According to r²SCAN, Zn3AlGa4 (R-3m) (remark: doubtful: the cell and its end members may not have kept one structure) has an energy relative to the composition-weighted average of Zn3Ga5 and Zn3Al5 in their R-3m forms of 13.96 meV/atom.